Relaxed structures from a DFT study of a Ga vacancy near the interface of HfO2 on GaN(0001)

They can include metastable forms and reference structures, such as a clean host or a free molecule. Learned potentials proposed many of the starting structures, and made any amorphous part.

A periodic cell (Ga74H4Hf36N75O73, charge +3), relaxed in r2SCAN:
262
Lattice="11.4785 0 0 -0.4415 11.47 0 0.3635 -0.1144 23.3649" pbc="T T T"
N 10.313 7.919 0.01
N 1.045 10.361 0.018
N 6.726 0.463 0.07
N 8.94 2.646 0.099
N 5.756 3.465 0.097
N 4.87 6.455 0.121
N 1.947 7.113 0.116
N 0.59 1.661 0.179
N 2.554 4.043 0.218
Ga 1.16 5.387 0.221
N 7.034 8.68 0.196
N 4.191 9.408 0.204
N 3.667 1.06 0.327
N 10.883 4.758 0.285
N 8.006 5.698 0.263
N 9.356 10.976 0.296
Ga 4.353 4.655 0.726
Ga 8.872 9.113 0.652
Ga 2.842 10.663 0.712
Ga 8.488 0.883 0.766
Ga 5.404 1.697 0.836
Ga 10.719 2.939 0.817
Ga 7.536 3.844 0.769
Ga 9.821 6.21 0.801
Ga 5.865 10.126 0.84
Ga 2.255 2.268 0.915
Ga 6.619 6.908 0.942
Ga -0.31 11.423 0.939
Ga 3.57 7.676 0.957
N 8.494 0.781 2.736
N 7.6 3.848 2.75
N 4.462 4.632 2.733
N 8.916 9.164 2.691
N 2.75 10.706 2.721
N 5.399 1.583 2.78
N 2.276 2.272 2.849
N 10.698 3.018 2.8
N 9.764 6.154 2.78
N 6.652 6.896 2.846
N 3.626 7.706 2.823
N 5.843 10.028 2.788
N -0.348 11.426 2.848
N 0.741 8.281 2.958
N 1.391 7.349 3.117
Ga 6.73 0.304 3.43
Ga 3.669 0.982 3.419
Ga 8.88 2.528 3.426
Ga 5.843 3.361 3.405
Ga 7.111 8.71 3.406
Ga 4.071 9.436 3.424
Ga 9.325 10.938 3.415
Ga 0.513 1.77 3.497
Ga 2.966 3.872 3.544
Ga 10.776 4.751 3.522
Ga 7.942 5.62 3.452
Ga 4.836 6.416 3.468
Ga 10.002 7.874 3.531
Ga 1.07 10.349 3.515
N 5.81 3.336 5.348
N 6.714 0.266 5.364
N 3.612 1.008 5.356
N 0.503 1.769 5.414
N 8.91 2.55 5.373
N 2.712 4.073 5.386
N 11.094 4.835 5.376
N 8.022 5.618 5.387
N 4.922 6.383 5.394
N 10.213 7.915 5.402
N 7.146 8.676 5.357
N 4.06 9.437 5.37
N 0.963 10.183 5.398
N 9.336 10.947 5.359
N 1.818 7.133 5.482
Ga 11.528 -0.022 6.038
Ga 8.467 0.756 6.027
Ga 5.387 1.532 5.984
Ga 2.276 2.26 6.028
Ga 7.581 3.824 6.016
Ga 4.507 4.618 6.032
Ga 1.397 5.397 6.017
Ga 6.677 6.906 6.03
Ga 3.558 7.647 5.999
Ga 5.815 9.943 6.012
Ga 2.754 10.687 6.035
Ga 10.667 3.038 6.073
Ga 9.773 6.128 6.073
Ga 0.534 8.375 6.052
Ga 8.877 9.193 6.068
N 5.39 1.503 7.909
N 2.284 2.271 7.945
N 4.491 4.582 7.947
N 11.535 -0.007 7.967
N 8.475 0.732 7.966
N 10.674 3.055 8.017
N 7.588 3.807 7.95
N 1.377 5.321 7.986
N 9.779 6.11 7.998
N 6.681 6.888 7.976
N 3.593 7.639 7.98
N 0.472 8.401 8.002
N 8.887 9.169 8
N 5.811 9.921 7.952
N 2.72 10.684 7.959
Ga 5.806 3.281 8.543
Ga 6.697 0.221 8.588
Ga 3.631 1.004 8.551
Ga 0.535 1.756 8.623
Ga 8.891 2.51 8.595
Ga 2.73 4.056 8.565
Ga 7.995 5.604 8.598
Ga 4.907 6.372 8.615
Ga 1.824 7.126 8.597
Ga 4.053 9.409 8.607
Ga 0.941 10.188 8.582
Ga 11.103 4.854 8.665
Ga 10.193 7.899 8.674
Ga 7.122 8.671 8.662
Ga 9.351 10.937 8.664
N 6.705 0.197 10.524
N 3.653 1.001 10.463
N 5.808 3.254 10.456
N 2.768 4.031 10.491
N 7.971 5.584 10.531
N 0.932 10.193 10.504
N 0.564 1.761 10.589
N 8.893 2.481 10.556
N 4.88 6.352 10.575
N 1.794 7.111 10.59
N 10.175 7.882 10.623
N 7.114 8.673 10.609
N 4.032 9.412 10.556
N 9.375 10.928 10.615
N 11.102 4.859 10.662
Ga 7.541 3.782 11.037
Ga 5.408 1.49 11.149
Ga 2.381 2.259 11.122
Ga 10.67 3.033 11.074
Ga 4.528 4.527 11.135
Ga 1.473 5.274 11.139
Ga 0.465 8.44 11.117
Ga 2.707 10.708 11.066
Ga 8.44 0.665 11.166
Ga 6.666 6.887 11.162
Ga 3.56 7.651 11.187
Ga 11.575 -0.036 11.254
Ga 9.691 6.117 11.293
Ga 5.768 9.939 11.271
Ga 8.871 9.157 11.373
O 2.477 11.01 12.842
O 10.585 2.812 12.927
O 7.478 3.641 12.892
O 2.085 5.247 12.944
H 8.838 9.263 12.924
O 5.419 1.251 12.95
O 2.526 2.335 13.007
O 4.819 4.213 12.959
O 9.182 6.232 13.048
O 6.389 6.855 13.002
O 0.611 8.612 12.991
O 0.314 0.044 13.129
O 8.309 0.598 13.089
O 3.374 7.849 13.078
O 5.631 9.924 13.127
Hf 0.69 1.902 13.921
Hf 8.797 2.463 13.864
Hf 1.519 7.019 13.866
Hf 3.949 0.778 14.1
Hf 6.467 5.068 14.095
Hf 5.104 7.985 14.186
Hf 3.366 4.33 14.349
Hf 1.216 10.167 14.313
O 4.708 6.006 14.646
O 11.4 5.958 14.628
Hf 6.868 11.03 14.575
O 8.821 4.121 15.006
Hf 9.389 6.203 14.975
O 6.78 8.975 14.959
O 1.458 3.385 15.107
O 3.087 10.408 15.117
O 1.884 0.807 15.156
O 10.442 1.834 15.34
O 4.03 2.469 15.393
O 2.392 5.901 15.406
O 5.587 0.331 15.525
O 7.745 1.727 15.531
O 1.416 8.265 15.466
O 7.397 6.347 15.613
O 5.96 4.09 15.806
O -0.147 10.186 15.791
O 8.518 10.689 15.877
O 4.236 8.315 16.127
Hf 0.657 4.891 16.245
O 9.677 7.934 16.214
Hf 10.651 0.17 16.644
Hf 7.78 8.761 16.638
Hf 6.016 2.177 16.662
Hf 9.282 3.108 16.844
O 9.916 5.258 16.768
Hf 4.185 10.322 16.801
Hf 2.52 2.075 16.85
Hf 2.916 7.065 17.012
Hf -0.011 8.568 17.12
O 6.208 10.095 17.136
O 2.428 4.175 17.201
Hf 6.569 5.439 17.411
O 4.511 5.822 17.38
O 0.75 6.525 17.425
O 3.513 0.4 17.639
O 0.847 1.276 17.605
O 7.485 3.432 17.584
O 11.264 3.657 17.607
O 6.763 7.483 17.924
O 2.032 8.829 17.889
O 9.768 1.44 18.005
O 4.269 2.657 18.159
O 10.637 10.196 18.163
O 6.126 0.894 18.333
O 8.198 9.505 18.627
Hf 10.295 5.564 18.741
Hf 3.692 4.529 18.774
O 8.347 5.803 18.752
O 4.375 9.909 18.866
O 10.602 7.586 19.045
Hf 6.402 10.527 19.122
Hf 11.484 2.346 19.182
O 5.767 4.723 19.212
O 2.891 6.588 19.221
O 1.883 3.331 19.485
Hf 4.349 0.949 19.564
O 9.984 3.727 19.633
Hf 7.788 7.55 19.712
Hf 2.809 8.981 19.718
Hf 9.641 10.471 19.889
O 11.36 0.609 20.272
O 2.308 10.774 20.282
O 8.362 0.134 20.37
O 6.429 8.926 20.44
O 5.736 -0.033 20.745
O 5.508 2.404 20.721
O 9.034 8.693 20.901
O 3.847 4.624 20.961
O 9.996 5.886 21.017
O 2.867 1.524 21.144
Hf 6.102 4.314 21.111
Hf 10.804 7.767 21.115
O 1.384 8.006 21.079
O 4.026 8.078 21.107
O 6.787 6.429 21.153
O 11.144 9.869 21.194
O 11.565 2.879 21.334
O 7.892 3.358 21.254
Hf 2.862 6.435 21.302
Hf 7.093 1.271 21.45
Hf 1.386 0.007 21.521
Hf 2.05 3.338 21.498
O 1.295 5.274 21.539
Hf 9.889 3.931 21.657
Hf 5.776 8.078 22.095
H 8.239 5.818 22.638
H 9.808 10.873 22.646
H 3.989 1.049 22.674
Ga 1.064 8.399 23.269

A periodic cell (Ga74H4Hf36N75O73, charge +2, net moment 1 μB), relaxed in r2SCAN:
262
Lattice="11.4785 0 0 -0.4415 11.47 0 0.3635 -0.1144 23.3649" pbc="T T T"
N 6.761 0.52 0.05
N 10.346 7.96 0.013
N 1.071 10.433 0.001
N 8.974 2.737 0.116
N 5.776 3.535 0.108
N 0.64 1.805 0.172
N 8.076 5.724 0.243
N 4.905 6.512 0.165
N 7.079 8.721 0.194
N 4.218 9.472 0.187
N 3.687 1.15 0.318
N 2.573 4.192 0.282
N 11.116 4.851 0.336
N 1.951 7.166 0.259
N 9.396 11.043 0.272
Ga 8.921 9.159 0.638
Ga 2.873 10.744 0.681
Ga 8.529 0.959 0.751
Ga 5.435 1.759 0.823
Ga 10.75 3.063 0.841
Ga 7.555 3.895 0.796
Ga 4.398 4.715 0.79
Ga 9.909 6.217 0.784
Ga 5.911 10.173 0.817
Ga 0.172 0.074 0.885
Ga 6.691 6.946 0.942
Ga 2.3 2.379 0.954
Ga 1.315 5.507 0.994
Ga 3.616 7.757 1.033
N 8.534 0.826 2.723
N 8.987 9.192 2.683
N 2.798 10.776 2.696
N 0.129 0.013 2.808
N 5.431 1.62 2.767
N 10.714 3.076 2.822
N 7.605 3.866 2.763
N 4.485 4.667 2.773
N 9.797 6.143 2.77
N 6.749 6.916 2.841
N 5.909 10.079 2.767
N 2.307 2.398 2.882
N 3.747 7.761 2.869
N 1.389 5.619 3.109
Ga 6.769 0.354 3.41
Ga 3.683 1.108 3.403
Ga 8.931 2.587 3.418
Ga 5.825 3.406 3.407
Ga 8.022 5.618 3.442
Ga 4.931 6.444 3.426
Ga 7.155 8.735 3.38
Ga 4.13 9.492 3.388
Ga 9.362 10.974 3.386
Ga 0.543 1.852 3.478
Ga 2.77 4.201 3.509
Ga 11.062 4.857 3.475
Ga 10.017 7.837 3.51
Ga 1.136 10.502 3.498
N 1.315 6.903 3.75
N 1.71 6.982 5.148
N 3.625 1.001 5.345
N 7.154 8.677 5.341
N 4.062 9.439 5.345
N 0.977 10.158 5.343
N 9.349 10.945 5.339
N 6.722 0.261 5.351
N 0.519 1.763 5.407
N 8.907 2.537 5.375
N 5.823 3.325 5.354
N 2.737 4.059 5.431
N 11.066 4.804 5.418
N 8.024 5.61 5.388
N 4.943 6.362 5.372
N 10.198 7.895 5.387
Ga 3.591 7.63 5.861
Ga 11.532 -0.018 6.016
Ga 8.472 0.752 6.013
Ga 5.399 1.528 5.975
Ga 2.301 2.261 6.007
Ga 7.587 3.816 6.008
Ga 4.511 4.592 6.016
Ga 1.358 5.255 6.045
Ga 6.694 6.9 6.012
Ga 0.5 8.364 5.96
Ga 8.881 9.195 6.046
Ga 5.828 9.941 5.993
Ga 2.771 10.691 6.01
Ga 10.654 3.025 6.061
Ga 9.772 6.088 6.068
N 11.54 -0.029 7.947
N 5.393 1.488 7.905
N 2.285 2.256 7.939
N 4.499 4.569 7.943
N 3.549 7.612 7.858
N 0.497 8.366 7.908
N 5.809 9.904 7.936
N 2.717 10.672 7.931
N 8.474 0.715 7.959
N 10.675 3.033 8.021
N 7.593 3.795 7.95
N 1.377 5.32 7.979
N 9.774 6.097 8
N 6.678 6.882 7.964
N 8.895 9.158 7.984
Ga 3.631 0.992 8.54
Ga 5.812 3.269 8.537
Ga 0.945 10.163 8.546
Ga 6.696 0.205 8.586
Ga 0.539 1.739 8.613
Ga 8.891 2.493 8.595
Ga 2.742 4.038 8.553
Ga 7.989 5.592 8.596
Ga 4.895 6.363 8.569
Ga 1.823 7.11 8.592
Ga 10.2 7.88 8.641
Ga 7.125 8.659 8.649
Ga 4.043 9.383 8.557
Ga 11.091 4.834 8.662
Ga 9.352 10.927 8.655
N 6.701 0.179 10.524
N 3.648 0.98 10.451
N 5.806 3.239 10.452
N 2.767 4.015 10.481
N 7.967 5.569 10.531
N 4.871 6.347 10.538
N 4.028 9.386 10.514
N 0.929 10.167 10.472
N 0.561 1.742 10.58
N 8.888 2.46 10.557
N 1.795 7.096 10.564
N 10.183 7.865 10.594
N 7.114 8.659 10.597
N 9.372 10.917 10.609
N 11.101 4.841 10.66
Ga 7.54 3.764 11.043
Ga 5.401 1.475 11.144
Ga 2.378 2.241 11.117
Ga 10.664 3.011 11.077
Ga 4.528 4.519 11.122
Ga 1.473 5.256 11.135
Ga 0.466 8.422 11.112
Ga 2.705 10.686 11.052
Ga 11.578 -0.053 11.242
Ga 8.434 0.648 11.185
Ga 6.658 6.873 11.152
Ga 3.559 7.636 11.181
Ga 9.687 6.104 11.292
Ga 5.761 9.919 11.267
Ga 8.875 9.14 11.354
O 2.483 10.978 12.833
O 5.386 1.249 12.941
O 10.572 2.791 12.929
O 7.48 3.62 12.895
O 4.822 4.211 12.945
O 2.09 5.236 12.934
H 8.862 9.229 12.904
O 2.515 2.315 12.998
O 6.383 6.834 12.989
O 0.615 8.586 12.978
O 0.318 0.03 13.114
O 8.289 0.583 13.112
O 9.182 6.222 13.05
O 3.372 7.827 13.063
O 5.617 9.896 13.122
Hf 0.685 1.887 13.93
Hf 8.791 2.444 13.897
Hf 1.515 6.995 13.878
Hf 3.936 0.762 14.108
Hf 6.481 5.053 14.106
Hf 5.102 7.973 14.184
Hf 3.381 4.321 14.349
Hf 1.211 10.148 14.313
O 11.395 5.937 14.616
O 4.714 5.991 14.642
Hf 6.868 11.007 14.629
O 8.776 4.116 15.023
Hf 9.386 6.193 14.988
O 6.789 8.948 14.951
O 1.472 3.369 15.105
O 3.074 10.39 15.124
O 1.879 0.789 15.152
O 10.434 1.833 15.343
O 4.017 2.459 15.408
O 2.395 5.87 15.408
O 5.565 0.326 15.527
O 1.409 8.254 15.456
O 7.734 1.711 15.567
O 7.389 6.352 15.636
O 5.949 4.071 15.799
O -0.149 10.178 15.789
O 8.523 10.664 15.877
O 4.232 8.293 16.113
Hf 0.651 4.861 16.245
O 9.67 7.914 16.229
Hf 10.642 0.158 16.652
Hf 5.982 2.161 16.686
Hf 7.756 8.698 16.656
O 9.934 5.241 16.757
Hf 4.164 10.298 16.819
Hf 2.515 2.072 16.88
Hf 9.251 3.102 16.886
Hf 2.913 7.043 17.031
Hf 0.005 8.56 17.13
O 6.213 10.106 17.095
O 2.372 4.152 17.262
Hf 6.515 5.422 17.437
O 4.474 5.757 17.372
O 0.749 6.51 17.391
O 0.836 1.269 17.611
O 7.443 3.428 17.611
O 11.251 3.637 17.609
O 3.513 0.386 17.666
O 2.022 8.826 17.892
O 9.741 1.425 17.998
O 6.707 7.467 17.957
O 4.226 2.673 18.198
O 10.62 10.184 18.154
O 6.091 0.871 18.345
O 8.183 9.467 18.623
Hf 10.323 5.571 18.733
O 8.372 5.842 18.7
O 4.409 9.735 18.829
Hf 3.606 4.566 18.867
O 10.72 7.581 19.056
Hf 6.374 10.484 19.11
Hf 11.475 2.352 19.204
O 2.906 6.629 19.196
O 5.72 4.736 19.251
Hf 4.298 0.988 19.611
O 1.81 3.326 19.569
O 9.917 3.728 19.584
Hf 2.85 8.843 19.731
Hf 7.772 7.515 19.753
Hf 9.643 10.439 19.887
O 11.374 0.588 20.261
O 2.419 10.729 20.286
O 8.351 0.097 20.356
O 6.439 8.918 20.473
O 5.705 -0.057 20.716
O 5.456 2.389 20.764
O 9.067 8.65 20.882
O 3.833 4.638 21.043
O 9.913 5.904 20.989
O 2.771 1.585 21.138
Hf 10.855 7.733 21.121
O 4.048 7.927 21.122
O 11.175 9.832 21.142
O 7.834 3.309 21.227
Hf 6.016 4.319 21.16
O 1.22 5.328 21.242
O 6.797 6.398 21.186
O 1.444 8.033 21.213
O 11.409 2.877 21.342
Hf 1.454 -0.029 21.449
Hf 7.072 1.245 21.409
Hf 9.763 3.946 21.604
Hf 2.793 6.38 21.59
Hf 1.837 3.42 21.652
Hf 5.764 8.074 22.126
H 8.277 5.855 22.625
H 9.833 10.945 22.621
H 3.975 1.167 22.67
Ga 1.086 8.455 23.285

A periodic cell (Ga74H4Hf36N75O73, charge +1), relaxed in r2SCAN:
262
Lattice="11.4785 0 0 -0.4415 11.47 0 0.3635 -0.1144 23.3649" pbc="T T T"
N 6.724 0.459 0.079
N 8.938 2.636 0.102
N 5.748 3.455 0.099
N 10.266 7.888 0.056
N 1.008 10.305 0.07
N 0.59 1.654 0.176
N 2.558 4.023 0.217
N 4.867 6.461 0.154
N 1.937 7.14 0.183
N 7.022 8.679 0.187
N 3.658 1.028 0.339
N 10.87 4.749 0.265
Ga 1.162 5.383 0.254
N 7.989 5.673 0.264
N 4.184 9.376 0.257
N 9.35 10.97 0.305
Ga 4.347 4.647 0.737
Ga 0.573 8.47 0.713
Ga 8.851 9.112 0.702
Ga 2.801 10.628 0.744
Ga 8.491 0.875 0.786
Ga 5.387 1.682 0.845
Ga 10.721 2.932 0.841
Ga 7.53 3.828 0.786
Ga 5.863 10.122 0.847
Ga 2.249 2.249 0.93
Ga 9.788 6.178 0.852
Ga 6.636 6.906 0.943
Ga -0.31 11.424 0.976
Ga 3.597 7.669 1.063
N 0.436 8.465 2.635
N 8.475 0.786 2.747
N 4.433 4.676 2.74
N 8.886 9.165 2.704
N 2.747 10.644 2.739
N 5.373 1.588 2.788
N 10.69 3.022 2.814
N 7.578 3.852 2.759
N 9.742 6.148 2.801
N 6.658 6.906 2.84
N 5.845 10.014 2.791
N 2.276 2.265 2.859
N -0.352 11.448 2.872
N 1.318 5.56 2.983
N 1.763 6.609 3.169
Ga 6.712 0.309 3.426
Ga 3.633 0.944 3.416
Ga 8.885 2.542 3.422
Ga 5.811 3.381 3.401
Ga 4.827 6.505 3.391
Ga 10.256 7.941 3.392
Ga 7.154 8.71 3.409
Ga 4.087 9.372 3.359
Ga 0.991 10.095 3.418
Ga 9.329 10.929 3.401
Ga 0.505 1.751 3.499
Ga 2.869 3.939 3.509
Ga 10.876 4.789 3.486
Ga 7.974 5.633 3.453
N 5.798 3.332 5.348
N 4.897 6.392 5.34
N 4.048 9.393 5.32
N 6.701 0.256 5.364
N 3.606 0.989 5.357
N 0.497 1.767 5.424
N 8.897 2.541 5.378
N 2.702 4.062 5.391
N 11.081 4.824 5.391
N 8.003 5.611 5.392
N 10.213 7.902 5.358
N 7.137 8.667 5.361
N 0.953 10.163 5.371
N 9.328 10.939 5.357
N 1.816 7.103 5.494
Ga 8.465 0.742 6.014
Ga 5.373 1.524 5.973
Ga 2.274 2.252 6.012
Ga 7.572 3.819 6.006
Ga 4.486 4.615 5.997
Ga 1.375 5.366 6.037
Ga 9.771 6.139 6.032
Ga 6.665 6.899 6.004
Ga 3.546 7.632 6.007
Ga 0.515 8.365 6.001
Ga 8.897 9.163 6.025
Ga 5.804 9.927 5.985
Ga 2.721 10.659 5.98
Ga 11.098 11.427 6.001
Ga 10.656 3.039 6.061
N 5.386 1.497 7.906
N 2.283 2.261 7.941
N 4.488 4.581 7.931
N 5.801 9.912 7.936
N 2.721 10.666 7.93
N 11.536 -0.019 7.953
N 8.47 0.722 7.964
N 10.668 3.044 8.021
N 7.584 3.799 7.951
N 1.373 5.309 8.005
N 9.774 6.103 7.986
N 6.671 6.877 7.964
N 3.591 7.628 7.983
N 0.473 8.385 7.988
N 8.886 9.157 7.982
Ga 3.625 0.986 8.53
Ga 5.803 3.278 8.531
Ga 6.694 0.211 8.575
Ga 0.531 1.742 8.605
Ga 8.887 2.5 8.589
Ga 2.732 4.043 8.557
Ga 7.996 5.598 8.584
Ga 4.906 6.361 8.611
Ga 1.816 7.119 8.589
Ga 7.122 8.663 8.636
Ga 4.048 9.404 8.598
Ga 0.941 10.173 8.558
Ga 9.354 10.924 8.642
Ga 11.09 4.845 8.656
Ga 10.194 7.888 8.653
N 6.706 0.187 10.521
N 3.651 0.99 10.451
N 5.811 3.248 10.454
N 2.773 4.022 10.491
N 7.975 5.577 10.532
N 0.936 10.184 10.494
N 0.566 1.75 10.58
N 8.892 2.472 10.56
N 4.882 6.343 10.576
N 1.799 7.104 10.593
N 10.179 7.872 10.614
N 7.114 8.666 10.594
N 4.035 9.406 10.554
N 9.378 10.921 10.607
N 11.103 4.848 10.665
Ga 7.545 3.775 11.045
Ga 5.404 1.48 11.136
Ga 2.38 2.249 11.117
Ga 10.673 3.019 11.072
Ga 4.53 4.518 11.135
Ga 1.474 5.266 11.135
Ga 0.468 8.433 11.111
Ga 2.707 10.701 11.065
Ga 11.581 -0.043 11.25
Ga 8.443 0.655 11.165
Ga 6.67 6.882 11.155
Ga 3.564 7.645 11.188
Ga 9.697 6.111 11.294
Ga 5.772 9.93 11.272
Ga 8.874 9.149 11.355
O 2.496 11 12.849
O 5.408 1.249 12.938
O 10.599 2.786 12.928
O 7.502 3.642 12.911
O 2.091 5.242 12.946
H 8.839 9.247 12.907
O 2.526 2.332 13.006
O 4.823 4.202 12.958
O 6.411 6.858 13.001
O 0.628 8.607 12.989
O 0.333 0.04 13.129
O 8.318 0.585 13.095
O 9.22 6.221 13.062
O 3.394 7.844 13.083
O 5.65 9.907 13.135
Hf 0.705 1.895 13.94
Hf 8.816 2.451 13.882
Hf 1.535 7.018 13.875
Hf 3.962 0.772 14.114
Hf 6.466 5.067 14.104
Hf 5.137 7.996 14.185
Hf 3.367 4.327 14.349
Hf 1.235 10.158 14.324
O 4.72 6.001 14.637
Hf 6.91 11.032 14.614
O 11.431 5.949 14.657
O 8.909 4.094 15.03
Hf 9.42 6.182 14.993
O 6.825 8.97 14.973
O 1.471 3.39 15.124
O 3.106 10.4 15.13
O 1.903 0.802 15.168
O 10.475 1.818 15.359
O 4.037 2.473 15.392
O 2.416 5.905 15.416
O 5.604 0.33 15.531
O 7.765 1.697 15.53
O 1.429 8.261 15.463
O 7.427 6.314 15.605
O 6.009 4.071 15.807
O -0.119 10.174 15.81
O 8.568 10.696 15.892
O 4.289 8.31 16.128
O 9.715 7.929 16.213
Hf 0.691 4.901 16.287
Hf 10.716 0.174 16.68
Hf 6.044 2.175 16.687
Hf 7.834 8.778 16.658
O 9.948 5.263 16.814
Hf 4.217 10.317 16.814
Hf 2.559 2.094 16.881
Hf 9.344 3.108 16.876
Hf 2.981 7.048 17.03
O 6.256 10.11 17.138
O 2.473 4.199 17.214
Hf 0.016 8.559 17.153
Hf 6.629 5.435 17.439
O 4.594 5.807 17.355
O 0.774 6.54 17.476
O 3.555 0.408 17.649
O 0.894 1.263 17.63
O 7.53 3.421 17.59
O 11.316 3.628 17.61
O 6.87 7.48 17.937
O 2.104 8.842 17.854
O 9.812 1.434 18.032
O 4.315 2.664 18.152
O 10.699 10.198 18.19
O 6.176 0.901 18.351
O 8.253 9.526 18.649
Hf 3.741 4.56 18.806
Hf 10.32 5.596 18.796
O 8.364 5.765 18.811
O 4.435 9.922 18.864
O 10.492 7.611 19.07
Hf 6.45 10.529 19.143
Hf 11.532 2.344 19.226
O 5.804 4.721 19.231
O 3.004 6.559 19.175
O 1.938 3.318 19.488
Hf 4.388 0.952 19.59
O 10.035 3.73 19.652
Hf 7.914 7.562 19.746
Hf 2.841 8.991 19.707
Hf 9.702 10.461 19.927
O 11.407 0.608 20.326
O 2.375 10.775 20.32
O 8.408 0.136 20.402
O 6.493 8.91 20.442
O 5.54 2.408 20.73
O 5.782 -0.031 20.757
O 1.418 7.903 20.81
O 3.866 4.665 20.982
O 10.038 5.91 21.035
O 9.104 8.719 20.972
Hf 6.13 4.323 21.138
O 4.05 8.101 21.104
O 2.906 1.524 21.164
O 6.831 6.431 21.178
O 11.237 9.852 21.18
O 11.612 2.904 21.343
O 7.919 3.375 21.267
Hf 10.908 7.796 21.269
Hf 2.825 6.502 21.353
Hf 7.136 1.284 21.473
Hf 2.105 3.345 21.518
Hf 1.442 -0.037 21.598
O 1.312 5.276 21.571
Hf 9.937 3.951 21.69
Hf 5.8 8.061 22.092
H 8.238 5.796 22.638
H 3.981 1.021 22.687
H 9.797 10.877 22.656
